Relaxed structures from a DFT study of these cases, among others:
- the reaction O(surface) + 2 HBr(g) → 2 Br(surface) + H2O(g) on initially bare anatase TiO2(001), after replacing 0.8 O per nm² by 2 Br each
- the reaction O(surface) + Br2(g) → 2 Br(surface) + 1/2 O2(g) on initially bare anatase TiO2(001), after replacing 0.8 O per nm² by 2 Br each
- the reaction O(surface) + 2 HBr(g) → 2 Br(surface) + H2O(g) on initially bare anatase TiO2(001), after replacing 1.6 O per nm² by 2 Br each
- the reaction O(surface) + Br2(g) → 2 Br(surface) + 1/2 O2(g) on initially bare anatase TiO2(001), after replacing 1.6 O per nm² by 2 Br each
- the reaction O(surface) + 2 HBr(g) → 2 Br(surface) + H2O(g) on initially bare anatase TiO2(001), after replacing 3.1 O per nm² by 2 Br each
- the reaction O(surface) + Br2(g) → 2 Br(surface) + 1/2 O2(g) on initially bare anatase TiO2(001), after replacing 3.1 O per nm² by 2 Br each
- the removal of one surface atom as TiBr4(g) on initially bare anatase TiO2(001), after replacing 3.1 O per nm² by 2 Br each
- the reaction O(surface) + 2 HBr(g) → 2 Br(surface) + H2O(g) on initially bare anatase TiO2(001), after replacing 5.5 O per nm² by 2 Br each

They can include metastable forms and reference structures, such as a clean host or a free molecule. Learned potentials proposed many of the starting structures, and made any amorphous part.

The surface at one coverage (Br2O71Ti36), relaxed in r2SCAN+rVV10 with the first 54 atoms held:
109
Lattice="11.3252 0 0 0 11.3252 0 0 0 28" pbc="T T F"
O 3.769 2.027 2
O 7.544 2.027 2
O 11.319 2.027 2
O 3.769 5.802 2
O 7.544 5.802 2
O 11.319 5.802 2
O 3.769 9.577 2
O 7.544 9.577 2
O 11.319 9.577 2
Ti 3.769 3.681 2.552
Ti 7.544 3.681 2.552
Ti 11.319 3.681 2.552
Ti 3.769 7.456 2.552
Ti 7.544 7.456 2.552
Ti 11.319 7.456 2.552
Ti 3.769 11.231 2.552
Ti 7.544 11.231 2.552
Ti 11.319 11.231 2.552
O 1.882 0.134 2.915
O 5.657 0.134 2.915
O 9.432 0.134 2.915
O 1.882 3.909 2.915
O 5.657 3.909 2.915
O 9.432 3.909 2.915
O 1.882 7.684 2.915
O 5.657 7.684 2.915
O 9.432 7.684 2.915
O 3.769 3.637 4.476
O 7.544 3.637 4.476
O 11.319 3.637 4.476
O 3.769 7.412 4.476
O 7.544 7.412 4.476
O 11.319 7.412 4.476
O 3.769 11.187 4.476
O 7.544 11.187 4.476
O 11.319 11.187 4.476
Ti 1.881 3.761 4.87
Ti 5.657 3.761 4.87
Ti 9.432 3.761 4.87
Ti 1.881 7.536 4.87
Ti 5.657 7.536 4.87
Ti 9.432 7.536 4.87
Ti 1.881 11.311 4.87
Ti 5.657 11.311 4.87
Ti 9.432 11.311 4.87
O 1.881 1.839 5.289
O 5.657 1.839 5.289
O 9.432 1.839 5.289
O 1.881 5.614 5.289
O 5.657 5.614 5.289
O 9.432 5.614 5.289
O 1.881 9.389 5.289
O 5.657 9.389 5.289
O 9.432 9.389 5.289
O 5.623 3.736 6.841
O 9.475 3.737 6.85
O 9.305 11.314 6.81
O 1.837 3.714 6.854
O 1.936 7.495 6.902
O 5.516 7.488 6.865
O 9.491 7.495 6.866
O 1.836 11.294 6.871
O 5.846 11.293 6.878
Ti 9.404 1.861 7.228
Ti 5.624 5.631 7.246
Ti 9.472 5.664 7.24
Ti 1.805 1.821 7.252
Ti 5.721 1.846 7.251
Ti 1.857 5.639 7.255
Ti 5.777 9.387 7.294
Ti 9.481 9.456 7.284
Ti 1.745 9.395 7.399
O 11.261 9.387 7.522
O 7.53 5.637 7.63
O 3.756 1.804 7.661
O 11.274 1.821 7.716
O 7.547 2.046 7.67
O 3.738 5.47 7.694
O 0.014 5.587 7.696
O 7.552 9.04 7.701
O 3.879 9.575 7.685
O 9.152 10.127 9.122
O 9.367 1.657 9.214
O 5.667 1.949 9.231
O 9.451 5.53 9.189
O 5.624 5.57 9.226
O 2.002 9.417 9.232
O 1.832 1.792 9.272
O 1.868 5.512 9.278
O 5.756 9.453 9.351
Ti 3.755 1.821 9.513
Ti 7.544 5.626 9.525
Ti 3.763 9.713 9.517
Ti 3.744 5.281 9.582
Ti 11.295 1.883 9.698
Ti 7.493 2.28 9.676
Ti 11.301 5.315 9.651
Ti 7.548 9.057 9.761
O 3.814 0.099 10.133
O 3.743 3.623 10.181
O 11.227 3.617 10.245
O 7.631 7.306 10.204
O 7.569 3.952 10.306
Ti 9.142 11.289 10.585
O 10.872 0.592 10.913
O 7.73 1.105 10.985
Br 3.806 7.439 11.019
O 8.13 9.898 11.275
Br 11.227 6.952 11.362

The surface at one coverage (Br4O70Ti36), relaxed in r2SCAN+rVV10 with the first 54 atoms held:
110
Lattice="11.3252 0 0 0 11.3252 0 0 0 28" pbc="T T F"
O 3.769 2.027 2
O 7.544 2.027 2
O 11.319 2.027 2
O 3.769 5.802 2
O 7.544 5.802 2
O 11.319 5.802 2
O 3.769 9.577 2
O 7.544 9.577 2
O 11.319 9.577 2
Ti 3.769 3.681 2.552
Ti 7.544 3.681 2.552
Ti 11.319 3.681 2.552
Ti 3.769 7.456 2.552
Ti 7.544 7.456 2.552
Ti 11.319 7.456 2.552
Ti 3.769 11.231 2.552
Ti 7.544 11.231 2.552
Ti 11.319 11.231 2.552
O 1.882 0.134 2.915
O 5.657 0.134 2.915
O 9.432 0.134 2.915
O 1.882 3.909 2.915
O 5.657 3.909 2.915
O 9.432 3.909 2.915
O 1.882 7.684 2.915
O 5.657 7.684 2.915
O 9.432 7.684 2.915
O 3.769 3.637 4.476
O 7.544 3.637 4.476
O 11.319 3.637 4.476
O 3.769 7.412 4.476
O 7.544 7.412 4.476
O 11.319 7.412 4.476
O 3.769 11.187 4.476
O 7.544 11.187 4.476
O 11.319 11.187 4.476
Ti 1.881 3.761 4.87
Ti 5.657 3.761 4.87
Ti 9.432 3.761 4.87
Ti 1.881 7.536 4.87
Ti 5.657 7.536 4.87
Ti 9.432 7.536 4.87
Ti 1.881 11.311 4.87
Ti 5.657 11.311 4.87
Ti 9.432 11.311 4.87
O 1.881 1.839 5.289
O 5.657 1.839 5.289
O 9.432 1.839 5.289
O 1.881 5.614 5.289
O 5.657 5.614 5.289
O 9.432 5.614 5.289
O 1.881 9.389 5.289
O 5.657 9.389 5.289
O 9.432 9.389 5.289
O 5.677 7.511 6.848
O 9.49 7.524 6.827
O 9.488 11.268 6.845
O 1.833 3.734 6.851
O 5.763 3.725 6.874
O 9.435 3.745 6.863
O 1.913 7.491 6.875
O 1.841 11.277 6.867
O 5.714 11.293 6.88
Ti 5.364 1.848 7.229
Ti 9.578 1.845 7.289
Ti 1.754 1.85 7.27
Ti 1.891 5.598 7.282
Ti 5.751 5.611 7.267
Ti 9.461 5.624 7.254
Ti 1.895 9.408 7.273
Ti 5.676 9.399 7.265
Ti 9.504 9.404 7.263
O 3.677 1.868 7.418
O 3.809 5.536 7.708
O 0.033 5.578 7.713
O 7.591 5.663 7.67
O 0.044 9.339 7.713
O 3.784 9.349 7.689
O 7.585 9.393 7.678
O 11.31 1.848 7.766
O 8.285 1.784 8.54
O 5.755 1.902 9.109
O 9.465 6.002 9.147
O 5.741 5.847 9.212
O 5.668 9.349 9.21
O 9.493 9.385 9.236
O 1.914 5.55 9.3
O 1.926 9.423 9.276
Ti 3.837 5.662 9.595
Ti 3.798 9.118 9.632
Ti 7.591 9.413 9.59
Ti 0.009 5.779 9.666
Ti 7.603 6.078 9.662
Ti 0.041 9.172 9.702
Br 2.063 1.918 9.932
Ti 7.45 1.492 10.229
O 3.764 7.443 10.198
O 0.11 7.494 10.281
O 7.572 7.747 10.335
O 7.523 11.039 10.434
Ti 4.642 2.336 10.497
O 4.208 4.106 10.487
O 10.824 4.52 10.857
O 7.869 4.865 10.97
O 8.837 2.249 11.164
Br 4.059 10.811 11.415
O 6.039 2.085 11.503
Ti 9.268 3.913 11.626
Br 11.258 10.629 11.555
Br 9.389 4.134 13.963

The surface at one coverage (Br4O70Ti36), relaxed in r2SCAN+rVV10 with the first 54 atoms held:
110
Lattice="11.3252 0 0 0 11.3252 0 0 0 28" pbc="T T F"
O 3.769 2.027 2
O 7.544 2.027 2
O 11.319 2.027 2
O 3.769 5.802 2
O 7.544 5.802 2
O 11.319 5.802 2
O 3.769 9.577 2
O 7.544 9.577 2
O 11.319 9.577 2
Ti 3.769 3.681 2.552
Ti 7.544 3.681 2.552
Ti 11.319 3.681 2.552
Ti 3.769 7.456 2.552
Ti 7.544 7.456 2.552
Ti 11.319 7.456 2.552
Ti 3.769 11.231 2.552
Ti 7.544 11.231 2.552
Ti 11.319 11.231 2.552
O 1.882 0.134 2.915
O 5.657 0.134 2.915
O 9.432 0.134 2.915
O 1.882 3.909 2.915
O 5.657 3.909 2.915
O 9.432 3.909 2.915
O 1.882 7.684 2.915
O 5.657 7.684 2.915
O 9.432 7.684 2.915
O 3.769 3.637 4.476
O 7.544 3.637 4.476
O 11.319 3.637 4.476
O 3.769 7.412 4.476
O 7.544 7.412 4.476
O 11.319 7.412 4.476
O 3.769 11.187 4.476
O 7.544 11.187 4.476
O 11.319 11.187 4.476
Ti 1.881 3.761 4.87
Ti 5.657 3.761 4.87
Ti 9.432 3.761 4.87
Ti 1.881 7.536 4.87
Ti 5.657 7.536 4.87
Ti 9.432 7.536 4.87
Ti 1.881 11.311 4.87
Ti 5.657 11.311 4.87
Ti 9.432 11.311 4.87
O 1.881 1.839 5.289
O 5.657 1.839 5.289
O 9.432 1.839 5.289
O 1.881 5.614 5.289
O 5.657 5.614 5.289
O 9.432 5.614 5.289
O 1.881 9.389 5.289
O 5.657 9.389 5.289
O 9.432 9.389 5.289
O 9.453 3.747 6.814
O 1.95 3.725 6.869
O 5.576 3.729 6.869
O 1.787 7.504 6.871
O 5.738 7.502 6.857
O 9.428 7.487 6.853
O 1.823 11.285 6.866
O 5.81 11.276 6.874
O 9.319 11.309 6.869
Ti 5.646 5.623 7.249
Ti 9.427 9.428 7.202
Ti 1.865 1.815 7.268
Ti 5.71 1.831 7.282
Ti 9.411 1.881 7.264
Ti 1.858 5.64 7.251
Ti 9.475 5.634 7.252
Ti 5.744 9.389 7.307
Ti 1.646 9.396 7.368
O 3.828 9.398 7.617
O 11.163 9.411 7.609
O 3.794 1.674 7.69
O 11.322 1.825 7.679
O 7.537 1.941 7.711
O 0.008 5.554 7.69
O 7.547 5.551 7.653
O 3.762 5.778 7.655
O 7.64 9.232 7.862
O 9.437 2.288 9.133
O 9.46 5.536 9.216
O 1.898 5.614 9.24
O 5.628 5.623 9.218
O 1.907 9.408 9.18
O 5.671 9.38 9.237
O 1.898 1.865 9.265
O 5.677 1.887 9.297
Ti 7.559 5.585 9.545
Ti 3.68 9.406 9.461
Ti 3.793 1.561 9.568
Ti 11.313 2.07 9.623
Ti 3.762 5.926 9.558
Ti 7.575 2.261 9.714
Ti 0.011 5.418 9.675
Ti 7.415 9.015 9.85
O 9.056 9.936 9.904
O 3.773 7.58 10.103
O 3.79 11.223 10.094
O 7.608 7.284 10.217
O 0.08 3.767 10.318
O 7.477 3.94 10.342
O 10.867 0.725 10.709
O 8.047 1.12 11.01
Br 3.772 3.767 11.086
Ti 9.345 11.16 11.211
Br 11.272 7.092 11.343
Br 6.79 9.822 12.078
Br 10.078 10.435 13.348

The surface at one coverage (Br8O68Ti36), relaxed in r2SCAN+rVV10 with the first 54 atoms held:
112
Lattice="11.3252 0 0 0 11.3252 0 0 0 28" pbc="T T F"
O 3.769 2.027 2
O 7.544 2.027 2
O 11.319 2.027 2
O 3.769 5.802 2
O 7.544 5.802 2
O 11.319 5.802 2
O 3.769 9.577 2
O 7.544 9.577 2
O 11.319 9.577 2
Ti 3.769 3.681 2.552
Ti 7.544 3.681 2.552
Ti 11.319 3.681 2.552
Ti 3.769 7.456 2.552
Ti 7.544 7.456 2.552
Ti 11.319 7.456 2.552
Ti 3.769 11.231 2.552
Ti 7.544 11.231 2.552
Ti 11.319 11.231 2.552
O 1.882 0.134 2.915
O 5.657 0.134 2.915
O 9.432 0.134 2.915
O 1.882 3.909 2.915
O 5.657 3.909 2.915
O 9.432 3.909 2.915
O 1.882 7.684 2.915
O 5.657 7.684 2.915
O 9.432 7.684 2.915
O 3.769 3.637 4.476
O 7.544 3.637 4.476
O 11.319 3.637 4.476
O 3.769 7.412 4.476
O 7.544 7.412 4.476
O 11.319 7.412 4.476
O 3.769 11.187 4.476
O 7.544 11.187 4.476
O 11.319 11.187 4.476
Ti 1.881 3.761 4.87
Ti 5.657 3.761 4.87
Ti 9.432 3.761 4.87
Ti 1.881 7.536 4.87
Ti 5.657 7.536 4.87
Ti 9.432 7.536 4.87
Ti 1.881 11.311 4.87
Ti 5.657 11.311 4.87
Ti 9.432 11.311 4.87
O 1.881 1.839 5.289
O 5.657 1.839 5.289
O 9.432 1.839 5.289
O 1.881 5.614 5.289
O 5.657 5.614 5.289
O 9.432 5.614 5.289
O 1.881 9.389 5.289
O 5.657 9.389 5.289
O 9.432 9.389 5.289
O 9.38 3.744 6.836
O 1.853 11.275 6.839
O 5.651 11.289 6.842
O 1.942 3.735 6.864
O 5.648 3.722 6.873
O 1.887 7.516 6.852
O 5.634 7.515 6.866
O 9.448 7.501 6.868
O 9.438 11.293 6.886
Ti 1.842 1.837 7.224
Ti 9.425 5.616 7.246
Ti 5.525 1.825 7.27
Ti 9.584 1.881 7.294
Ti 1.975 5.624 7.253
Ti 5.62 5.615 7.273
Ti 1.861 9.4 7.276
Ti 5.583 9.407 7.253
Ti 9.473 9.426 7.26
O 0.023 1.913 7.445
O 0.004 5.623 7.647
O 3.797 5.652 7.618
O 7.535 9.343 7.627
O 3.739 9.457 7.645
O 7.535 1.827 7.687
O 7.547 5.688 7.726
O 11.311 9.369 7.696
O 3.716 1.796 7.765
O 9.441 5.283 9.224
O 1.913 5.703 9.232
O 9.416 9.421 9.235
O 5.649 9.56 9.211
O 5.657 1.695 9.252
O 9.442 2.201 9.331
O 5.667 5.509 9.292
O 1.848 9.338 9.262
Ti 7.517 1.98 9.495
Ti 0.067 5.709 9.543
Ti 7.515 9.189 9.484
Ti 3.756 9.175 9.646
O 3.675 3.763 9.695
Ti 7.479 5.658 9.657
Ti 11.296 9.112 9.701
Ti 3.768 5.63 9.81
O 3.912 7.489 9.768
Br 1.604 1.266 9.878
Ti 3.923 2.097 9.879
O 7.474 7.497 9.958
O 7.55 3.676 10.104
O 11.184 7.409 10.151
Ti 9.605 3.62 10.629
O 11.286 4.233 10.606
Br 7.602 11.229 11.045
Br 11.201 10.221 11.777
Br 3.776 9.931 11.883
Br 8.529 5.587 12.06
Br 4.459 2.048 12.188
Br 3.714 5.635 12.175
Br 9.639 2.298 12.581

The surface at one coverage (Br8O68Ti36), relaxed in r2SCAN+rVV10 with the first 54 atoms held:
112
Lattice="11.3252 0 0 0 11.3252 0 0 0 28" pbc="T T F"
O 3.769 2.027 2
O 7.544 2.027 2
O 11.319 2.027 2
O 3.769 5.802 2
O 7.544 5.802 2
O 11.319 5.802 2
O 3.769 9.577 2
O 7.544 9.577 2
O 11.319 9.577 2
Ti 3.769 3.681 2.552
Ti 7.544 3.681 2.552
Ti 11.319 3.681 2.552
Ti 3.769 7.456 2.552
Ti 7.544 7.456 2.552
Ti 11.319 7.456 2.552
Ti 3.769 11.231 2.552
Ti 7.544 11.231 2.552
Ti 11.319 11.231 2.552
O 1.882 0.134 2.915
O 5.657 0.134 2.915
O 9.432 0.134 2.915
O 1.882 3.909 2.915
O 5.657 3.909 2.915
O 9.432 3.909 2.915
O 1.882 7.684 2.915
O 5.657 7.684 2.915
O 9.432 7.684 2.915
O 3.769 3.637 4.476
O 7.544 3.637 4.476
O 11.319 3.637 4.476
O 3.769 7.412 4.476
O 7.544 7.412 4.476
O 11.319 7.412 4.476
O 3.769 11.187 4.476
O 7.544 11.187 4.476
O 11.319 11.187 4.476
Ti 1.881 3.761 4.87
Ti 5.657 3.761 4.87
Ti 9.432 3.761 4.87
Ti 1.881 7.536 4.87
Ti 5.657 7.536 4.87
Ti 9.432 7.536 4.87
Ti 1.881 11.311 4.87
Ti 5.657 11.311 4.87
Ti 9.432 11.311 4.87
O 1.881 1.839 5.289
O 5.657 1.839 5.289
O 9.432 1.839 5.289
O 1.881 5.614 5.289
O 5.657 5.614 5.289
O 9.432 5.614 5.289
O 1.881 9.389 5.289
O 5.657 9.389 5.289
O 9.432 9.389 5.289
O 5.661 7.507 6.84
O 1.884 11.279 6.849
O 5.642 11.261 6.841
O 5.751 3.743 6.896
O 9.363 3.744 6.87
O 1.828 3.755 6.853
O 1.873 7.502 6.875
O 9.493 7.514 6.858
O 9.394 11.285 6.865
Ti 1.85 1.853 7.229
Ti 5.629 9.396 7.246
Ti 5.474 1.833 7.259
O 3.707 1.946 7.342
Ti 9.526 1.857 7.285
Ti 1.88 5.605 7.28
Ti 5.745 5.615 7.272
Ti 9.466 5.614 7.279
Ti 1.878 9.418 7.254
Ti 9.484 9.413 7.251
O 11.279 1.834 7.503
O 0.017 5.606 7.725
O 3.806 5.613 7.709
O 7.602 5.721 7.712
O 0.018 9.419 7.678
O 3.758 9.355 7.661
O 7.559 9.365 7.651
O 7.497 1.738 7.945
O 5.333 1.383 9.204
O 5.726 5.817 9.225
O 5.644 9.326 9.201
O 9.474 9.453 9.222
O 1.918 5.528 9.277
O 9.478 5.701 9.285
O 1.893 9.544 9.253
Ti 7.557 9.383 9.53
Ti 3.833 5.686 9.593
Ti 3.762 9.171 9.609
Ti 7.2 1.413 9.737
Ti 0.039 5.834 9.703
Ti 7.613 6.021 9.698
Ti 0.024 9.283 9.668
Br 1.934 1.692 9.876
Br 9.558 2.239 10.009
O 4.119 3.863 10.105
O 3.648 7.492 10.056
O 0.096 7.562 10.114
O 7.625 7.702 10.277
O 7.463 11.061 10.271
Ti 4.348 2.21 10.573
O 6.326 2.472 11.13
O 7.501 4.898 11.136
Br 4.033 10.647 11.547
Br 11.247 10.502 11.688
Br 0.086 4.714 11.786
Ti 6.369 4.017 12.169
Br 4.795 5.905 12.415
Br 4.022 2.546 13.004
Br 7.545 3.645 14.139

The surface at one coverage (Br14O65Ti36), relaxed in r2SCAN+rVV10 with the first 54 atoms held:
115
Lattice="11.3252 0 0 0 11.3252 0 0 0 28" pbc="T T F"
O 3.769 2.027 2
O 7.544 2.027 2
O 11.319 2.027 2
O 3.769 5.802 2
O 7.544 5.802 2
O 11.319 5.802 2
O 3.769 9.577 2
O 7.544 9.577 2
O 11.319 9.577 2
Ti 3.769 3.681 2.552
Ti 7.544 3.681 2.552
Ti 11.319 3.681 2.552
Ti 3.769 7.456 2.552
Ti 7.544 7.456 2.552
Ti 11.319 7.456 2.552
Ti 3.769 11.231 2.552
Ti 7.544 11.231 2.552
Ti 11.319 11.231 2.552
O 1.882 0.134 2.915
O 5.657 0.134 2.915
O 9.432 0.134 2.915
O 1.882 3.909 2.915
O 5.657 3.909 2.915
O 9.432 3.909 2.915
O 1.882 7.684 2.915
O 5.657 7.684 2.915
O 9.432 7.684 2.915
O 3.769 3.637 4.476
O 7.544 3.637 4.476
O 11.319 3.637 4.476
O 3.769 7.412 4.476
O 7.544 7.412 4.476
O 11.319 7.412 4.476
O 3.769 11.187 4.476
O 7.544 11.187 4.476
O 11.319 11.187 4.476
Ti 1.881 3.761 4.87
Ti 5.657 3.761 4.87
Ti 9.432 3.761 4.87
Ti 1.881 7.536 4.87
Ti 5.657 7.536 4.87
Ti 9.432 7.536 4.87
Ti 1.881 11.311 4.87
Ti 5.657 11.311 4.87
Ti 9.432 11.311 4.87
O 1.881 1.839 5.289
O 5.657 1.839 5.289
O 9.432 1.839 5.289
O 1.881 5.614 5.289
O 5.657 5.614 5.289
O 9.432 5.614 5.289
O 1.881 9.389 5.289
O 5.657 9.389 5.289
O 9.432 9.389 5.289
O 5.557 3.743 6.849
O 1.979 3.744 6.854
O 9.455 3.737 6.867
O 1.968 7.494 6.861
O 5.568 7.498 6.859
O 9.449 7.509 6.864
O 1.883 11.28 6.865
O 5.703 11.287 6.875
O 9.431 11.288 6.866
Ti 1.704 5.618 7.187
Ti 5.824 5.621 7.176
Ti 1.945 1.847 7.274
Ti 5.664 1.862 7.285
Ti 9.435 1.868 7.28
Ti 9.441 5.627 7.345
Ti 1.898 9.39 7.279
Ti 5.671 9.391 7.278
Ti 9.435 9.384 7.281
O 7.493 5.599 7.483
O 0.042 5.61 7.593
O 3.804 1.788 7.669
O 0.023 1.87 7.682
O 7.547 1.908 7.712
O 0.006 9.373 7.694
O 3.783 9.416 7.677
O 7.551 9.36 7.694
Br 3.743 5.568 8.846
O 9.457 1.832 9.249
O 1.934 1.876 9.218
O 5.668 9.338 9.243
O 1.9 9.374 9.236
O 5.656 2.014 9.287
O 9.437 9.487 9.258
Ti 0.028 1.708 9.609
Ti 3.797 1.67 9.719
Ti 7.562 1.759 9.702
Br 9.285 5.713 9.745
Ti 3.786 9.543 9.651
Ti 0.01 9.614 9.655
Ti 7.548 9.632 9.675
O 7.462 0.026 10.149
O 3.821 11.259 10.12
O 0.097 0.002 10.161
O 7.705 2.817 11.167
Br 0.174 3.391 11.267
O 3.6 2.394 11.366
Br 0.041 8.174 11.51
Br 3.73 8.216 11.591
Br 7.535 8.373 11.648
Br 5.612 5.171 12.096
Ti 7.484 3.879 12.596
Br 9.525 0.116 12.885
Ti 3.154 1.777 13
O 1.519 1.014 13.075
Br 9.214 5.294 13.288
Br 4.626 0.053 13.576
Ti 0.167 0.468 14.106
Br 7.026 2.599 14.477
Br 3.192 3.507 14.566
Br 0.835 9.825 15.153
Br 11.034 2.119 15.678

The surface at one coverage (Br18O63Ti36), relaxed in r2SCAN+rVV10 with the first 54 atoms held:
117
Lattice="11.3252 0 0 0 11.3252 0 0 0 28" pbc="T T F"
O 3.769 2.027 2
O 7.544 2.027 2
O 11.319 2.027 2
O 3.769 5.802 2
O 7.544 5.802 2
O 11.319 5.802 2
O 3.769 9.577 2
O 7.544 9.577 2
O 11.319 9.577 2
Ti 3.769 3.681 2.552
Ti 7.544 3.681 2.552
Ti 11.319 3.681 2.552
Ti 3.769 7.456 2.552
Ti 7.544 7.456 2.552
Ti 11.319 7.456 2.552
Ti 3.769 11.231 2.552
Ti 7.544 11.231 2.552
Ti 11.319 11.231 2.552
O 1.882 0.134 2.915
O 5.657 0.134 2.915
O 9.432 0.134 2.915
O 1.882 3.909 2.915
O 5.657 3.909 2.915
O 9.432 3.909 2.915
O 1.882 7.684 2.915
O 5.657 7.684 2.915
O 9.432 7.684 2.915
O 3.769 3.637 4.476
O 7.544 3.637 4.476
O 11.319 3.637 4.476
O 3.769 7.412 4.476
O 7.544 7.412 4.476
O 11.319 7.412 4.476
O 3.769 11.187 4.476
O 7.544 11.187 4.476
O 11.319 11.187 4.476
Ti 1.881 3.761 4.87
Ti 5.657 3.761 4.87
Ti 9.432 3.761 4.87
Ti 1.881 7.536 4.87
Ti 5.657 7.536 4.87
Ti 9.432 7.536 4.87
Ti 1.881 11.311 4.87
Ti 5.657 11.311 4.87
Ti 9.432 11.311 4.87
O 1.881 1.839 5.289
O 5.657 1.839 5.289
O 9.432 1.839 5.289
O 1.881 5.614 5.289
O 5.657 5.614 5.289
O 9.432 5.614 5.289
O 1.881 9.389 5.289
O 5.657 9.389 5.289
O 9.432 9.389 5.289
O 1.749 3.735 6.845
O 9.585 3.735 6.836
O 1.749 7.51 6.845
O 9.585 7.511 6.836
O 1.749 11.286 6.845
O 9.585 11.286 6.836
O 5.59 3.734 6.887
O 5.59 7.509 6.887
O 5.59 11.284 6.887
Ti 2.03 1.847 7.198
Ti 9.245 1.847 7.192
Ti 2.03 5.622 7.198
Ti 9.245 5.622 7.192
Ti 2.03 9.398 7.198
Ti 9.245 9.397 7.192
Ti 5.613 1.849 7.348
Ti 5.613 5.624 7.348
Ti 5.613 9.399 7.348
O 7.557 1.846 7.379
O 7.557 5.622 7.379
O 7.557 9.397 7.379
O 3.689 1.847 7.604
O 3.689 5.621 7.604
O 3.689 9.396 7.604
Br 0.027 1.85 8.812
Br 0.027 5.625 8.812
Br 0.027 9.4 8.812
O 5.761 1.849 9.255
O 5.761 5.625 9.255
O 5.761 9.4 9.254
Br 8.416 3.738 9.863
Br 8.416 7.514 9.864
Br 8.416 11.287 9.864
Br 2.586 3.736 10.524
Br 2.588 7.511 10.52
Br 2.588 11.286 10.52
Ti 6.365 1.848 10.89
Ti 6.365 5.623 10.89
Ti 6.366 9.398 10.889
O 6.155 3.736 11.569
O 6.155 7.511 11.568
O 6.155 11.286 11.568
O 4.691 1.848 11.939
O 4.691 5.624 11.939
O 4.691 9.399 11.938
Ti 4.285 3.736 12.142
Ti 4.285 7.511 12.14
Ti 4.285 11.286 12.14
O 7.862 1.849 12.231
O 7.862 5.624 12.231
O 7.862 9.399 12.232
Ti 8.159 3.736 12.59
Ti 8.157 7.511 12.591
Ti 8.157 11.286 12.591
Br 10.47 3.736 12.932
Br 10.468 7.511 12.936
Br 10.468 11.286 12.936
Br 3.329 3.736 14.264
Br 3.324 7.511 14.261
Br 3.324 11.286 14.261
Br 7.223 3.737 14.747
Br 7.218 7.511 14.746
Br 7.218 11.287 14.746

The surface at one coverage (Br18O63Ti36), relaxed in r2SCAN+rVV10 with the first 54 atoms held:
117
Lattice="11.3252 0 0 0 11.3252 0 0 0 28" pbc="T T F"
O 3.769 2.027 2
O 7.544 2.027 2
O 11.319 2.027 2
O 3.769 5.802 2
O 7.544 5.802 2
O 11.319 5.802 2
O 3.769 9.577 2
O 7.544 9.577 2
O 11.319 9.577 2
Ti 3.769 3.681 2.552
Ti 7.544 3.681 2.552
Ti 11.319 3.681 2.552
Ti 3.769 7.456 2.552
Ti 7.544 7.456 2.552
Ti 11.319 7.456 2.552
Ti 3.769 11.231 2.552
Ti 7.544 11.231 2.552
Ti 11.319 11.231 2.552
O 1.882 0.134 2.915
O 5.657 0.134 2.915
O 9.432 0.134 2.915
O 1.882 3.909 2.915
O 5.657 3.909 2.915
O 9.432 3.909 2.915
O 1.882 7.684 2.915
O 5.657 7.684 2.915
O 9.432 7.684 2.915
O 3.769 3.637 4.476
O 7.544 3.637 4.476
O 11.319 3.637 4.476
O 3.769 7.412 4.476
O 7.544 7.412 4.476
O 11.319 7.412 4.476
O 3.769 11.187 4.476
O 7.544 11.187 4.476
O 11.319 11.187 4.476
Ti 1.881 3.761 4.87
Ti 5.657 3.761 4.87
Ti 9.432 3.761 4.87
Ti 1.881 7.536 4.87
Ti 5.657 7.536 4.87
Ti 9.432 7.536 4.87
Ti 1.881 11.311 4.87
Ti 5.657 11.311 4.87
Ti 9.432 11.311 4.87
O 1.881 1.839 5.289
O 5.657 1.839 5.289
O 9.432 1.839 5.289
O 1.881 5.614 5.289
O 5.657 5.614 5.289
O 9.432 5.614 5.289
O 1.881 9.389 5.289
O 5.657 9.389 5.289
O 9.432 9.389 5.289
O 1.735 3.733 6.871
O 5.656 3.708 6.86
O 9.578 3.733 6.871
O 1.77 7.501 6.864
O 5.657 7.528 6.867
O 9.541 7.501 6.863
O 1.898 11.284 6.869
O 5.656 11.294 6.875
O 9.415 11.284 6.869
Ti 1.837 1.859 7.261
Ti 5.657 1.891 7.254
Ti 9.475 1.86 7.261
Ti 2.112 5.615 7.259
O 3.797 5.565 7.341
O 7.515 5.563 7.34
Ti 9.2 5.616 7.259
Ti 5.656 5.65 7.318
Ti 1.857 9.367 7.275
Ti 5.656 9.386 7.267
Ti 9.454 9.368 7.275
O 11.319 1.734 7.712
O 3.758 1.861 7.705
O 7.555 1.862 7.704
O 3.755 9.353 7.689
O 7.557 9.354 7.688
O 11.319 9.427 7.733
O 5.657 9.47 9.244
O 1.864 1.943 9.265
O 9.449 1.944 9.265
O 5.657 2.016 9.295
O 1.879 9.366 9.273
O 9.434 9.366 9.273
Ti 3.755 1.748 9.603
Ti 7.56 1.748 9.603
Br 1.684 5.694 9.605
Br 9.628 5.699 9.605
Ti 3.761 9.618 9.631
Ti 7.553 9.619 9.631
Ti 11.32 1.633 9.709
Br 5.656 5.681 9.743
Ti 11.319 9.509 9.732
O 3.722 0.05 10.049
O 7.592 0.05 10.05
O 11.319 11.249 10.211
O 11.319 8.422 11.209
Br 3.431 3.268 11.607
Br 7.881 3.268 11.605
Br 11.319 2.882 11.708
Br 3.849 8.479 11.674
Br 7.465 8.481 11.676
Br 5.657 0.739 12.438
Ti 11.319 7.593 12.8
Br 1.806 6.187 13.243
Br 9.508 6.186 13.244
Br 2.45 0.322 13.535
Br 8.865 0.323 13.533
Ti 3.957 2.086 13.884
Ti 7.355 2.084 13.884
Br 5.657 4.093 13.922
Br 11.319 9.201 14.49
Br 2.581 3.291 15.351
Br 8.732 3.29 15.351
Br 5.657 1.218 15.669
